[rev-vdW-DF2] the reaction CH3CH2CH2* → CH3CHCH2* + H* on Al-terminated D023-ZrAl3(110) (remark: this method missed its lab check): activation energy from the adsorbed reactant = 1.02 eV
[rev-vdW-DF2] reaction Ni(EtCp)2* → Ni(cyclo[C(CHCH3)CHCHCHCH])(EtCp)* + H* on Al/Ni-terminated NiAl(110) precovered with 11.0 H per nm², 1.64 nm² cell (remark: this method missed its lab check on clean surfaces' barriers): activation energy from the adsorbed reactant = 1.16 eV, transition-state energy referenced to the vapour-phase reactant = 0.25 eV, E_TS(covered) − E_TS(clean), both relative to the gas phase = 0.42 eV
[r²SCAN+rVV10//rev-vdW-DF2] reaction SiH3N(CH3)2* → N(CH3)2* + SiH3* on Si-terminated MnP-type RhSi(011) (axes b < a < c) precovered with 7.6 Cl per nm², 1.58 nm² cell (remark: the same calculation in rev-vdW-DF2 missed its lab check on clean surfaces' barriers; the layer rearranges into a higher form than its reference, and a lower one may exist): activation energy from the adsorbed reactant = 0.52 eV
[r²SCAN+rVV10//rev-vdW-DF2] SiH(CH3)3(ads) → SiH(CH3)2(ads) + CH3(ads) on Cl-covered Ir(111), initial Cl coverage 7.8 atoms nm⁻², 1.03 nm² cell (remark: the same calculation in rev-vdW-DF2 missed its lab check on clean surfaces' barriers; the saddle has no imaginary mode on a rigid slab; the layer rearranges into a higher form than its reference, and a lower one may exist; the search may have missed a lower arrangement of the layer; the saddle is mainly another motion than the bond's breaking): activation energy from the adsorbed reactant = 2.77 eV, transition-state energy referenced to the vapour-phase reactant = 2.41 eV, E_TS(covered) − E_TS(clean), both relative to the gas phase = 1.96 eV
[RPBE//rev-vdW-DF2] the reaction Cu(dmap)* → Cu* + dmap* on Al/Cu-terminated θ-CuAl2(101), dmap: 1-dimethylamino-2-propoxide: activation energy from the adsorbed reactant = 0.31 eV
[RPBE//rev-vdW-DF2] Si2H6* dissociation to SiH3SiH2* and H* on the Ni/Si-terminated NiSi(111) surface at a preadsorbed PF3 coverage of 2.6 nm⁻², 1.16 nm² cell (remark: the layer rearranges into a higher form than its reference, and a lower one may exist; the reactant is unbound in this method, so this means little): activation energy from the adsorbed reactant = 0.84 eV
[r²SCAN+rVV10//rev-vdW-DF2] the reaction MoO(CH2CHCH2)* → Mo(CH2CHCH2)* + O* on Mo(111) (remark: the same calculation in rev-vdW-DF2 missed its lab check): activation energy from the adsorbed reactant = 0.83 eV
[optB88-vdW//rev-vdW-DF2] bond cleavage in adsorbed SiH2I2 yielding SiHI2* + H* on the Mo/Si termination of tetragonal MoSi2(110) (remark: the same calculation in rev-vdW-DF2 missed its lab check; it probably has a faster way to split): activation energy from the adsorbed reactant = 0.48 eV, transition-state energy referenced to the vapour-phase reactant = -2.22 eV
[rev-vdW-DF2] CH3CH2CHC* → CH3CHCHC* + H* on Rh(100) (remark: this method missed its lab check): activation energy from the adsorbed reactant = 0.47 eV
[optB88-vdW//rev-vdW-DF2] Ta(CH2)* dissociation to Ta* + CH2* on the N-terminated (10-11) surface of ε-TaN (remark: the same calculation in rev-vdW-DF2 missed its lab check): activation energy from the adsorbed reactant = 0.74 eV
[rev-vdW-DF2] the reaction CH3C(CH3)N* → CH3CCH3* + N* on Al-terminated Ni2Al3(10-11) (remark: this method missed its lab check): activation energy from the adsorbed reactant = 0.85 eV
[rev-vdW-DF2] reaction Ni(CH2CHCH2)2* → Ni(CH2CHCH2)(CH2CHCH)* + H* on Ni-terminated δ-Ni2Si(100) (axes b < a < c) precovered with 7.6 H per nm², 1.05 nm² cell (remark: this method missed its lab check on clean surfaces' barriers; the layer rearranges into a higher form than its reference, and a lower one may exist): activation energy from the adsorbed reactant = 0.85 eV, transition-state energy referenced to the vapour-phase reactant = -1.52 eV
[rev-vdW-DF2] reaction Co(iPr-dad)2* → Co(CH3CH(CH3)NCHCNCH(CH3)CH3)(iPr-dad)* + H* on Si-terminated CoSi2(111) precovered with 2.0 N(CH3)2 per nm², 1.49 nm² cell, iPr-dad: 1,4-diisopropyl-1,4-diazabutadiene (remark: this method missed its lab check on clean surfaces' barriers; the barrier may be too high, as the path starts above the reactants' lowest state): activation energy from the adsorbed reactant = 0.81 eV, E_TS(covered) − E_TS(clean), both relative to the gas phase = 0.40 eV
[optB88-vdW//rev-vdW-DF2] CpRu(CO)2Et* → CpRu(CO)2(C2H4)* + H* on Ru(10-15) with 8.9 NH per nm² preadsorbed, 1.69 nm² cell (remark: the same calculation in rev-vdW-DF2 missed its lab check on clean surfaces' barriers): activation energy from the adsorbed reactant = 0.86 eV, transition-state energy referenced to the vapour-phase reactant = -0.69 eV
[RPBE//rev-vdW-DF2] the reaction Ru(dmbd)(CO)3* → Ru(CH3C(CH2)C(CH2)CH2)(CO)3* + H* on Al-terminated RuAl(100) precovered with 16.1 H per nm², 1.61 nm² cell, dmbd: 2,3-dimethylbutadiene: activation energy from the adsorbed reactant = 0.89 eV, transition-state energy referenced to the vapour-phase reactant = 0.66 eV, E_TS(covered) − E_TS(clean), both relative to the gas phase = -0.58 eV
[optB88-vdW//rev-vdW-DF2] splitting of adsorbed SiH3CH3 into adsorbed SiH2CH3 and one hydrogen adatom on Si-terminated NbSi2(10-12) with silicon predeposited at an areal density of 13.7 atoms/nm², 1.53 nm² cell (remark: the same calculation in rev-vdW-DF2 missed its lab check on clean surfaces' barriers; the layer has a lower arrangement that the search missed): activation energy from the adsorbed reactant = 0.77 eV, reverse activation energy relative to the separately adsorbed products = 1.66 eV, transition-state energy referenced to the vapour-phase reactant = 0.31 eV
[r²SCAN+rVV10//rev-vdW-DF2] reaction Si2H6* → SiH3SiH2* + H* on Si-terminated PtSi(011) (axes b < a < c) precovered with 6.3 Cl per nm², 1.58 nm² cell (remark: the same calculation in rev-vdW-DF2 missed its lab check on clean surfaces' barriers): activation energy from the adsorbed reactant = 0.52 eV, transition-state energy referenced to the vapour-phase reactant = 0.24 eV
[RPBE//rev-vdW-DF2] the reaction HfH(cyclo[CCHCHCHCH])* → Hf(cyclo[CCHCHCHCH])* + H* on Hf/N-terminated HfN(100): activation energy from the adsorbed reactant = 1.33 eV
[rev-vdW-DF2] dissociation of adsorbed SiIOH into SiOH* and I* on Si-terminated Mo5Si3(110) (remark: this method missed its lab check): activation energy from the adsorbed reactant = 0.29 eV
[optB88-vdW//rev-vdW-DF2] the reaction NHN* → N2* + H* on Pt(111) (remark: the same calculation in rev-vdW-DF2 missed its lab check; the saddle is mainly another motion than the bond's breaking): activation energy from the adsorbed reactant = 0.72 eV
[rev-vdW-DF2] the reaction SiH3CH3* → SiH2CH3* + H* on Si-terminated NiSi2(111) precovered with 5.2 CH2CHCH2 per nm², 1.15 nm² cell (remark: this method missed its lab check on clean surfaces' barriers; the surface itself rearranges; the layer has a lower arrangement that the search missed; the search may have missed a lower arrangement of the layer): activation energy from the adsorbed reactant = 1.39 eV, reverse activation energy relative to the separately adsorbed products = 1.76 eV
[optB88-vdW//rev-vdW-DF2] reaction AlH3(N(CH3)3)* → AlH3* + N(CH3)3* on Al-terminated γ-TiAl(110) precovered with 8.8 CH3 per nm², 1.37 nm² cell (remark: the same calculation in rev-vdW-DF2 missed its lab check on clean surfaces' barriers; the surface itself rearranges; the layer rearranges into a lower form than its reference; it may split as it lands; counts from the reactant's rearranged layer; the search may have missed a lower arrangement of the layer; may include a further rebuilding of the surface; the layer is metastable; only an estimate, as no saddle converged): activation energy from the adsorbed reactant = 0.65 eV
[rev-vdW-DF2] the reaction cyclo[C(CH3)(Si)CHCHCHCH]* → (MeCp)* + Si* on Si-terminated HfSi(210) (axes b < c < a) (remark: this method missed its lab check; the barrier may be too low, as DFT didn't follow the whole path): activation energy from the adsorbed reactant = 0.26 eV
[optB88-vdW//rev-vdW-DF2] elementary step CH4* → CH3* + H* at the Si/Ti-terminated (0001) surface of Ti5Si3 (remark: the same calculation in rev-vdW-DF2 missed its lab check; the program warned about an electronic state): activation energy from the adsorbed reactant = 0.50 eV, transition-state energy referenced to the vapour-phase reactant = 0.26 eV